Compound & Symmetry & Theory & Result \\
\hline
Ti₂VCo₃ & #164 & r2SCAN meta-GGA & partial DOS of Ti 3d states at EF per eV and Ti atom 0.74; partial DOS of V 3d states at EF per eV and V atom 1.32; partial DOS of Co 3d states at EF per eV and Co atom 0.26 \\
Na₄AgF₅ & #71 & r2SCAN meta-GGA & Ag-site Vzz 4.01 ×10²¹ V/m²; EFG asymmetry parameter η at the Ag site 0.57 \\